Computed values

Mo(110), with half a layer of O in threefold hollows (2×1), etch step *Mo + *OH + HBr(g) → *Mo-Br + H2O(g) (HBr turning OH into H2O; once the site has reacted with 1 HBr), 1.12 nm^2 surface supercell
functional: r2SCAN+rVV10
length of the newly formed Mo-Br bond in the product: 2.69 Å